Computed values

wurtzite ZnO (space group P63mc), Li on Zn's site next to a vacancy of Zn, charge -2, spin 1/2, about C1 symmetry, nucleus: Zn with 4 O at 1.95 to 1.97 Å, 1.97 Å from the atom with the most spin by HSE (remark: the isotropic part lacks core polarization) => zinc-67 hyperfine interaction along the principal axis of weakest coupling -18.8 MHz, intermediate-magnitude principal value of the ⁶⁷Zn hyperfine tensor -19.4 MHz, zinc-67 hyperfine interaction along the principal axis of strongest coupling -24.3 MHz
indium gallium zinc oxide (space group P2/m), missing In atom, Ga and Zn ordered in rows, charge -1, spin 1, on the In site with 6 O at a mean 2.19 Å, about C2h symmetry, nucleus: Zn with 5 O at 1.96 to 2.21 Å, 2.02 Å from the atom with the most spin, mean of 2 alike by HSE (remark: this charge is never the stable one; the isotropic part lacks core polarization) => zinc-67 hyperfine interaction along the principal axis of weakest coupling -6.73 MHz, intermediate-magnitude principal value of the ⁶⁷Zn hyperfine tensor -9.51 MHz, zinc-67 hyperfine interaction along the principal axis of strongest coupling -9.70 MHz